Calculated properties

one W atom on free-standing monolayer h-BN with a four-atom hole (one N and its three neighbours) whose 6 rim atoms each carry one H by RPBE on r2SCAN+rVV10 geometries (remark: not checked against measurements; assumes that the spin changes freely) -> barrier to pass through the sheet from where it lands 1.18 eV
one Li atom on free-standing pristine monolayer h-BN, at 4% biaxial tension by r2SCAN+rVV10 (remark: not checked against measurements) -> barrier to pass through the sheet from where it lands 5.05 eV
one Nb atom on free-standing monolayer 1T-HfSe2 with one Se vacancy in the upper face by HSE06+rVV10 on r2SCAN+rVV10 geometries (remark: not checked against measurements; may not be converged) -> barrier to pass through the sheet from where it lands (from above) 2.16 eV, barrier to pass through the sheet from where it lands (from below) 2.48 eV
one Co atom on free-standing monolayer 1T-HfSe2 with one Se vacancy in the upper face by r2SCAN+rVV10 (remark: not checked against measurements) -> barrier to pass through the sheet from where it lands (from above) 0.78 eV, barrier to pass through the sheet from where it lands (from below) 1.27 eV
one Rh atom on free-standing monolayer 1H-MoS2 with O in place of one S of the upper face by HSE06+rVV10 on r2SCAN+rVV10 geometries (remark: not checked against measurements) -> barrier to pass through the sheet from where it lands (from above) 3.36 eV, barrier to pass through the sheet from where it lands (from below) 3.61 eV
single Ti atom on free-standing monolayer 1H-MoSe2 with a V_MoSe3 vacancy complex (one Mo and three neighbouring Se, cut from the upper face) by rev-vdW-DF2 on r2SCAN+rVV10 geometries (remark: not checked against measurements; assumes that the spin changes freely; leaving the opening costs more) -> barrier to pass through the sheet from where it lands (from above) 1.01 eV, barrier to pass through the sheet from where it lands (from below) 1.00 eV
isolated Mn atom on defective free-standing ML 1T-SnS2 (one V_S, upper S sublayer) by HSE06+rVV10 on r2SCAN+rVV10 geometries (remark: not checked against measurements; a trap on the path costs more to leave; from below, a trap on the path costs more to leave; assumes that the spin changes freely) -> barrier to pass through the sheet from where it lands (from above) 1.61 eV, barrier to pass through the sheet from where it lands (from below) 2.01 eV
Rh adatom on free-standing h-BN monolayer containing a four-atom nanopore (one N and its three nearest neighbours) with one H attached to each of its 6 rim atoms by RPBE on r2SCAN+rVV10 geometries (remark: not checked against measurements) -> barrier to pass through the sheet from where it lands 0.61 eV, barrier to pass through the sheet from its deepest site 0.52 eV
single Sb atom on freestanding 1H-MoS2 monolayer with two adjacent S vacancies in the top S layer by rev-vdW-DF2 on r2SCAN+rVV10 geometries (remark: not checked against measurements) -> barrier to pass through the sheet from where it lands (from above) 6.29 eV, barrier to pass through the sheet from where it lands (from below) 3.67 eV
single Ga adatom on a free-standing h-BN monolayer containing a single N vacancy by RPBE on r2SCAN+rVV10 geometries (remark: not checked against measurements) -> barrier to pass through the sheet from where it lands (from above) 3.49 eV, barrier to pass through the sheet from where it lands (from below) 3.50 eV
Ag single atom + 2 V_S2 (adjacent columns) in free-standing 1H-WS2 monolayer by rev-vdW-DF2 on r2SCAN+rVV10 geometries (remark: not checked against measurements) -> barrier to pass through the sheet from where it lands 3.55 eV
one Li atom on free-standing pristine monolayer 1T-PtS2 by rev-vdW-DF2 on r2SCAN+rVV10 geometries (remark: not checked against measurements) -> barrier to pass through the sheet from where it lands 2.54 eV
lone Sr atom on substrate-free pristine single-layer graphene by r2SCAN+rVV10 (remark: not checked against measurements; assumes that the spin changes freely) -> barrier to pass through the sheet from where it lands 13.26 eV
one Nb atom on a free-standing graphene membrane with an O-substituted one-ring nanopore (6 C atoms missing, 6 rim atoms replaced by O) by r2SCAN+rVV10 (remark: not checked against measurements; the atom falls into the opening, which then holds it; a hop in from further out wasn't calculated; leaving the opening costs more) -> barrier to pass through the sheet from where it lands 0.00 eV
one Ru atom on free-standing pristine monolayer InSe by r2SCAN+rVV10 (remark: not checked against measurements; may not be converged; a trap on the path costs more to leave; this method shows no barrier at that structure) -> barrier to pass through the sheet from where it lands -0.15 eV
one Pd atom on free-standing pristine monolayer h-BN, at 6% biaxial tension by HSE06+rVV10 on r2SCAN+rVV10 geometries (remark: not checked against measurements) -> barrier to pass through the sheet from where it lands 4.02 eV